First-principles data

Formula; System; Functional; Remark; Mean ICOHP per Cl-Ti bond, added Cl with 1 Ti neighbors [eV]; Mean BO(Cl–Ti) by ICOBI, added Cl bonded to 1 Ti
hydroxylated anatase TiO2(001) with 4.7 singly coordinated OH per nm², after adsorbing 6.2 HCl per nm²; surface unit cell of 1.28 nm²; r²SCAN+rVV10; from a provisional projection; -2.74; 0.50